orthorhombic Tl3FeO6 (No. 36) | DFT (r2SCAN) | electrons per atom (filled shells, O 2p): 4.9 | band centre from the Fermi level (filled shells, O 2p): -2.77 eV
trigonal NaInThCl6 (No. 163) | r²SCAN+rVV10 | electrons per atom (filled shells, Cl 3p): 5.4 | band centre from the valence band top (filled shells, Cl 3p): -2.73 eV
cubic Mn4AuS8 (No. 216) | DFT (r2SCAN) | electrons per atom (filled shells, Au 5d): 9.4 | band centre from the Fermi level (filled shells, Au 5d): -4.31 eV | electrons per atom (filled shells, Mn 3d): 5.2 | band centre from the Fermi level (filled shells, Mn 3d): -3.94 eV | electrons per atom (filled shells, S 3p): 4.6 | band centre from the Fermi level (filled shells, S 3p): -3.79 eV
tetragonal TiNiRh4Zn2 (No. 123) | DFT (r2SCAN) | electrons per atom (filled shells, Ti 3d): 2.8 | band centre from the Fermi level (filled shells, Ti 3d): -2.64 eV | electrons per atom (filled shells, Ni 3d): 8.6 | band centre from the Fermi level (filled shells, Ni 3d): -2.38 eV | electrons per atom (filled shells, Rh 4d): 8.5 | band centre from the Fermi level (filled shells, Rh 4d): -2.57 eV
Ba3Tb2O5Cl2 (I4/mmm) | DFT (r2SCAN) | electrons per atom (filled shells, Ba 5p): 5.9 | band centre from the valence band top (filled shells, Ba 5p): -11.38 eV | electrons per atom (filled shells, Tb 5d): 1.4 | band centre from the valence band top (filled shells, Tb 5d): -1.95 eV | electrons per atom (filled shells, O 2p): 5.1 | band centre from the valence band top (filled shells, O 2p): -1.27 eV
orthorhombic BaNiSn3 (No. 31) | DFT (r2SCAN) | electrons per atom (filled shells, Ba 5p): 6.0 | band centre from the Fermi level (filled shells, Ba 5p): -13.72 eV | electrons per atom (filled shells, Ni 3d): 8.9 | band centre from the Fermi level (filled shells, Ni 3d): -2.07 eV | electrons per atom (filled shells, Sn 5s): 1.6 | band centre from the Fermi level (filled shells, Sn 5s): -7.10 eV
OsC6N4H8Cl4 (P-1) | r²SCAN+rVV10 | electrons per atom (filled shells, H 1s): 0.6 | band centre from the valence band top (filled shells, H 1s): -7.48 eV | electrons per atom (filled shells, Cl 3p): 5.4 | band centre from the valence band top (filled shells, Cl 3p): -2.82 eV
rhombohedral Ba2BiCl (No. 166) | r²SCAN+rVV10 | electrons per atom (filled shells, Cl 3p): 5.8 | band centre from the valence band top (filled shells, Cl 3p): -4.86 eV
monoclinic BaTeF6 (No. 14) | DFT (r2SCAN) | electrons per atom (filled shells, Ba 5p): 6.0 | band centre from the valence band top (filled shells, Ba 5p): -9.35 eV | electrons per atom (filled shells, Te 5s): 1.6 | band centre from the valence band top (filled shells, Te 5s): -7.56 eV | electrons per atom (filled shells, Te 5p): 1.5 | band centre from the valence band top (filled shells, Te 5p): -4.88 eV
Y4PtTe3 (Cmmm) | r²SCAN+rVV10 | electrons per atom (filled shells, Te 5p): 4.6 | band centre from the Fermi level (filled shells, Te 5p): -3.99 eV
Cu6CoGeS8 (F-43m) | DFT (r2SCAN) | electrons per atom (filled shells, Cu 3d): 9.6 | band centre from the Fermi level (filled shells, Cu 3d): -2.43 eV | electrons per atom (filled shells, Co 3d): 7.5 | band centre from the Fermi level (filled shells, Co 3d): -2.70 eV | electrons per atom (filled shells, Ge 4s): 1.2 | band centre from the Fermi level (filled shells, Ge 4s): -10.67 eV
monoclinic Sr3USc2As6 (No. 12) | r²SCAN+rVV10 | electrons per atom (filled shells, As 4p): 4.2 | band centre from the valence band top (filled shells, As 4p): -1.43 eV
orthorhombic La11Pd4Zn9 (No. 65) | DFT (r2SCAN) | electrons per atom (filled shells, La 5d): 2.5 | band centre from the Fermi level (filled shells, La 5d): -1.76 eV | electrons per atom (filled shells, La 4f): 0.2 | band centre from the Fermi level (filled shells, La 4f): -1.40 eV | electrons per atom (filled shells, Pd 4d): 9.2 | band centre from the Fermi level (filled shells, Pd 4d): -3.55 eV
hexagonal manganese monogermanide (MnGe) (No. 194) | DFT (r2SCAN) | electrons per atom (filled shells, Mn 3d): 5.7 | band centre from the Fermi level (filled shells, Mn 3d): -2.76 eV | electrons per atom (filled shells, Ge 4s): 1.6 | band centre from the Fermi level (filled shells, Ge 4s): -8.69 eV | electrons per atom (filled shells, Ge 4p): 3.1 | band centre from the Fermi level (filled shells, Ge 4p): -2.88 eV
tetragonal Sc5Te4 (No. 87) | r²SCAN+rVV10 | electrons per atom (filled shells, Sc 3d): 2.0 | band centre from the Fermi level (filled shells, Sc 3d): -1.99 eV | electrons per atom (filled shells, Te 5s): 1.7 | band centre from the Fermi level (filled shells, Te 5s): -12.36 eV | electrons per atom (filled shells, Te 5p): 4.6 | band centre from the Fermi level (filled shells, Te 5p): -4.00 eV
padmaite (BiPdSe) | DFT (r2SCAN) | electrons per atom (filled shells, Bi 6s): 1.8 | band centre from the Fermi level (filled shells, Bi 6s): -10.97 eV | electrons per atom (filled shells, Bi 6p): 2.8 | band centre from the Fermi level (filled shells, Bi 6p): -3.36 eV | electrons per atom (filled shells, Pd 4d): 9.2 | band centre from the Fermi level (filled shells, Pd 4d): -3.24 eV